- vapor-phase conversion of RhCl(PF3)2 into RhH(SiHCl2)Cl(PF3)2 via SiH2Cl2 oxidative addition: collision theory for hard spheres 5 Å across (remark: not checked against measurements; no saddle was found, and the real rate may be far lower; may be far slower at low pressure) upper limit to log₁₀ k at 100 °C (high-pressure limit, k in cm³ molecule⁻¹ s⁻¹) -9.6, upper limit to log₁₀ k at 200 °C (high-pressure limit, k in cm³ molecule⁻¹ s⁻¹) -9.5, upper limit to log₁₀ k at 300 °C (high-pressure limit, k in cm³ molecule⁻¹ s⁻¹) -9.5, upper limit to log₁₀ k at 400 °C (high-pressure limit, k in cm³ molecule⁻¹ s⁻¹) -9.5
- conversion of *cyclo[C(CH$_{2}$CH$_{3}$)(O)CHCHCHCH] to *EtCp and *O on the (10$\bar{1}$5) facet of Ru: RPBE//rev-vdW-DF2 intrinsic activation energy of the surface step, from the adsorbed reactant 0.20 eV
- ordered Hf$_{0.5}$Zr$_{0.5}$O$_{2}$ [Pc], complex of substitutional tungsten on the hafnium site and a hydrogen interstitial defect, an ordered alloy, in its lowest form at each charge: DD-r2SCAN (remark: not checked against measurements) (-/0) level relative to the valence band maximum 4.49 eV, pressure coefficient of the energy separation from the VBM up to the (0/-1) level 31 meV/GPa, pressure coefficient of E$_{C}$ − ε(0/-1) -18 meV/GPa
- isolated Mo adatom on single-layer MoSe$_{2}$: HSE06//r2SCAN+rVV10 (remark: the same calculation in r2SCAN+rVV10 missed its lab check on barriers; functionals disagree on its spin) hopping barrier along the easiest diffusion direction 0.096 eV
- TaMo$_{2}$B$_{2}$ [P4/mbm], r2SCAN structure: HSE Fermi velocity averaged over the Fermi surface 6.17 ×10⁵ m/s
- Si$_{36}$F$_{8}$O$_{68}$ model of FSG (SiOF) containing 7 atom % F, reaction Si-O + HCl → Si-Cl + H-O of one molecule with one Si-O bond, at one 1.62 Å bond picked for a low transition state, with the attacked Si bonded to 4 O, and the leaving O to 2 Si at an angle of 131° to the bond: rev-vdW-DF2 on r2SCAN+rVV10 geometries (remark: the same calculation in r2SCAN+rVV10 missed its lab check on reaction energies; the glass is a bond-switching model) E(product) − E(empty glass) − E(free molecule) 0.74 eV
- a 4-atom W cluster on a free monolayer of MoS2, with one top S in 16 missing, lowest form found, unreacted with the surface: HSE06+D3(BJ)//r2SCAN+rVV10 (remark: the same calculation in r2SCAN+rVV10 missed its lab check; rests on an intact structure that is metastable against reacting with the surface) E$_{b}$/n relative to isolated gas-phase atoms (positive = bound) 5.40 eV
- amorphous-phase In$_{2}$O$_{3}$, In atom (bonded to 5 O; to 6 O without the defect; 3.74 Å from the defect) at interstitial H (charge -1; as a hydroxyl; nearest metals In at 2.6 Å, In at 2.7 Å, In at 2.7 Å, In at 2.8 Å and In at 2.9 Å): r²SCAN (remark: such values missed their lab check, which had only other elements; a learned potential made the glass; it may ionize in a larger cell; metals trap two of the electrons, and in HSE06 such forms are almost never as stable as charge +1) quadrupole coupling constant C_Q of ¹¹⁵In 257 MHz, EFG asymmetry parameter η 0.40
- polar orthorhombic (Pca21) ZrO$_{2}$ with Ge on 3.12% of the cation sites, stress-free, one quasi-random Zr31GeO64 cell: LDA (remark: not checked against measurements) calculated band-gap energy (counting any defect levels) 3.73 eV
- CHCHO(ads) → HCO(ads) + CH(ads) on Ir(111): optB88-vdW//rev-vdW-DF2 (remark: not checked against measurements) Δ$_{r}$E for separately adsorbed species -0.36 eV
- amorphous Ga2O3, Ga atom (bonded to 5 O at 1.87 to 2.08 Å), defect-free, quenched sample 1: HSE06 on r2SCAN geometries (remark: such values missed their lab check; a learned potential made the glass) C_Q (e²qQ/h) of ⁷¹Ga 7.7 MHz
- clean (100)-oriented TiN surface, reaction Mo(MeCp)(CO)2(NO) → Mo(MeCp)(CO)(NO)* + CO* (Mo(MeCp)(CO)2(NO) = dicarbonyl(methylcyclopentadienyl)(nitrosyl)molybdenum), 1.16 nm² cell, gas at 10 Pa: transition-state theory on optB88-vdW//r2SCAN+rVV10 (remark: r2SCAN+rVV10 missed its lab check on sticking probabilities; the product can fall back, so it assumes a further step that takes 1 s; with estimated vibrations) log10 of the net turnover frequency in s⁻¹ at 150 °C, neglecting competing reactions -8.6, log10 of the net turnover frequency in s⁻¹ at 250 °C, neglecting competing reactions -6.9, log10 of the net turnover frequency in s⁻¹ at 350 °C, neglecting competing reactions -5.7, log10 of the net turnover frequency in s⁻¹ at 450 °C, neglecting competing reactions -4.9
- amorphous SiO$_{2}$ with 4.1 OH/nm², MoO2Cl2 adsorbed on a full inhibitor layer of aniline (bound by aniline + OH* → C6H6N* + H2O; 3.4 per nm²), less one molecule per cell,, 1.45 nm² cell: HSE06-D3(BJ)//r2SCAN+rVV10 (remark: not checked against measurements; one patch of a glass that a learned potential made; the slab has a lower form) adsorption energy for molecular (undissociated) adsorption, negative if favourable -0.80 eV
- Sn-doped polar orthorhombic (Pca2_1) Hf$_{0.5}$Zr$_{0.5}$O$_{2}$ with Sn on 6.25% of the cation sites and uncompensated vacancies on 3.12% of the O sites, stress-free, one quasi-random Hf15Zr15Sn2O62 cell, uniform polarization reversal with the polar and spacer layers swapping roles: LDA (remark: the same calculation in r2SCAN+rVV10 missed its lab check; real films switch at far lower fields) E$_{c}$ (intrinsic, max. path slope, forward) 11.3 MV/cm, E$_{c}$,int from the path's maximum slope, backward direction 6.0 MV/cm
- Ti$_{2}$PbC MAX phase: GGA-PBEsol (remark: not checked against measurements) G/A (ballistic) across (0001) 0.299 ×10¹⁵ S/m², G/A (ballistic) across (10$\bar{1}$0) 0.683 ×10¹⁵ S/m², G/A (ballistic) across (11$\bar{2}$0) 0.682 ×10¹⁵ S/m², G/A (ballistic) across (10$\bar{1}$1) 0.678 ×10¹⁵ S/m², orientation-averaged ballistic conductance per unit area 0.589 ×10¹⁵ S/m²
- perovskite-phase CaTiO$_{3}$ with Hf occupying 1 of the Ti sites in 8 formula units, stress-free: LDA (remark: not checked against measurements) formation energy relative to 0.875 perovskite CaTiO$_{3}$ + 0.125 perovskite CaHfO$_{3}$ 38.9 meV per formula unit
- monoclinic ZrO$_{2}$ [P2$_{1}$/c], substitutional chromium on the zirconium site: r²SCAN unpaired electron count at charge +2 0.0, unpaired electron count at charge +1 1, unpaired electron count at charge 0 2, unpaired electron count at charge -1 3, unpaired electron count at charge -2 4, m$_{loc}$(Cr), q = +1, PAW-sphere projection 1.12 Bohr magnetons
- gas-phase reaction Si2H6 → SiH3 + SiH3: a collision-limit estimate on CCSD(T)//PBE0-D3(BJ) (remark: not checked against measurements) log10(k∞,max/s⁻¹) at 200 °C -16.9, log10(k∞,max/s⁻¹) at 300 °C -10.9, log10(k∞,max/s⁻¹) at 400 °C -6.6
- BeO [P63mc], slip by 1/3[2-1-10] on (0001), in the shuffle set: PBEsol on r2SCAN geometries (remark: not checked against measurements) unstable stacking-fault energy, relaxed only along the normal 2721 mJ/m²
- amorphous Al$_{2}$O$_{3}$ with 7.2 OH/nm², reaction SnCl4 → SnCl3* + Cl*, 1.11 nm² cell: rev-vdW-DF2//r2SCAN+rVV10 (remark: not checked against measurements; one patch of a glass that a learned potential made; other bonds change too; the slab has a lower form) ΔE$_{r}$ for forming the adsorbed products from the non-interacting reactants -0.87 eV
- excess Cu atom in non-crystalline HfAl$_{2}$O$_{5}$, Fermi level at mid-gap: PBEsol on r2SCAN geometries (remark: not checked against measurements; a learned potential made the glass) energetically favoured charge state 1 e
- a-In–Ga–Zn–O with cation ratio In:Ga:Zn = 1:1:4, O atom (bonded to 1 Ga and 3 Zn; 3.74 Å from the defect) at interstitial H (charge +1; as a hydroxyl; nearest metals Zn at 2.3 Å, Zn at 2.5 Å, Zn at 2.5 Å, In at 2.6 Å and Ga at 2.7 Å): r²SCAN (remark: such values missed their lab check; a learned potential made the glass) ¹⁷O QCC (C_Q) 2.21 MHz, EFG asymmetry parameter η 0.47
- diamond-cubic Ge [Fd-3m], vacancy of Ge next to a vacancy of Ge, at the measured lattice, charge -1, spin 1/2, about Cs symmetry, nucleus: Ge with 4 Ge at 2.45 to 2.54 Å, 3.97 Å from the atom with the most spin, mean of 2 alike: PBEsol on HSE06 geometries (remark: this charge is never the stable one; another electronic state than HSE06's; may be spin-contaminated) spin density integrated over the atom's Voronoi cell 0.030 electrons
- missing O atom near the interface of an Al$_{2}$O$_{3}$ film on Al$_{0.25}$Ga$_{0.75}$N(0001), 4.8 Å into the amorphous Al2O3 from interface 1, the Ga face, (0001), of Al0.25Ga0.75N against Al2O3, at a site bonded to 3 Al: HSE (remark: one site in one model; shallow levels aren't counted; a nearby site is lower; a lower state of another sort isn't counted; a lower structure may be missing) q(E$_{F}$ = E$_{VBM}$), Al$_{0.25}$Ga$_{0.75}$N 2 e, stable charge state at the CBM of Al$_{0.25}$Ga$_{0.75}$N 0.00 e
- adsorbed aluminum cluster of 6 atoms on clean GaAs(110), unreacted with the surface: GGA-PBEsol (remark: the same calculation in r2SCAN+rVV10 missed its lab check; the flat form isn't level) energy of the heaped or upright form less the flat-lying form 0.39 eV
- layered hexagonal (held flat) Al0.75Sc0.25N with Ca on 2.08% of the cation sites and Hf on 2.08% of the cation sites, stress-free, one quasi-random Al34Sc12HfCaN48 cell: GGA-PBEsol (remark: not checked against measurements) ΔE vs. wurtzite (B4) 73.6 meV per formula unit
- La adatom on Al$_{2}$La(331) (C15 structure, La termination), ideal cut, lowest-energy termination: r²SCAN (remark: not checked against measurements; its lowest form is La on Al's site plus Al adatom; uses lower magnetic states in which it wasn't relaxed; this ideal face wouldn't be stable in equilibrium) effective formation energy, measured from the perfectly stoichiometric bulk crystal at 300 °C 0.28 eV
- hydrogen-terminated Si(001) 2×1 surface, band of the Ge-B stretch of BH2 bonded to two Ge (mixed with the skeletal bend at GeH bonded to B, Ge and two Si; the higher in wavenumber of 2 such; one mode per cell) at the reacting site after the step BH3(g) + H* → BH2* + H2(g) (at a surface Ge atom next to Ge), 2.4 nm² cell: rev-vdW-DF2 (remark: the product may have lower forms) wave number (harmonic) 578 cm^-1
- a-In–Ga–Zn–O with cation ratio In:Ga:Zn = 4:1:1, In atom (bonded to 6 O; 3.89 Å from the defect) at interstitial H (charge -1; as a hydroxyl; nearest metals Zn at 2.5 Å, In at 2.8 Å, In at 2.8 Å, Ga at 3.0 Å and Ga at 3.1 Å): LAK on r2SCAN geometries (remark: such values missed their lab check, which had only other elements; a learned potential made the glass; it may ionize in a larger cell; metals trap two of the electrons, and in HSE06 such forms are almost never as stable as charge +1) quadrupole coupling constant C_Q of ¹¹⁵In 163 MHz
- amorphous-phase InGaZnO$_{4}$, In atom (bonded to 5 O; 3.99 Å from the defect) at interstitial H (charge +1; as a hydroxyl; nearest metals Ga at 2.4 Å, Zn at 2.4 Å, Zn at 2.5 Å, Zn at 2.8 Å and Ga at 2.9 Å): LAK on r2SCAN geometries (remark: such values missed their lab check, which had only other elements; a learned potential made the glass; the sign means little, as η is near 1) quadrupole coupling constant C_Q of ¹¹⁵In -75 MHz
- ZnO, complex of substitutional copper on the zinc site and substitutional fluorine on the oxygen site, charge +1, spin 1/2, about Cs symmetry, nucleus: Cu with 3 O at 1.87 to 1.90 Å, part of the defect and with the most spin: DD-PBE0 on HSE06 geometries (remark: transition-metal guests' couplings missed their lab check; the orbital term is left out, and may be large) ⁶³Cu anisotropic hyperfine constant b (A∥ = a + 2b) -276 MHz
- the reaction MoCp(CO)2(NO)* → MoCp(CO)2* + NO* on Mo(321): RPBE//rev-vdW-DF2 (remark: it probably has a faster way to split; only an estimate, as no saddle converged) intrinsic activation energy of the surface step, from the adsorbed reactant 0.50 eV, saddle-point energy with respect to the gaseous reactant -2.78 eV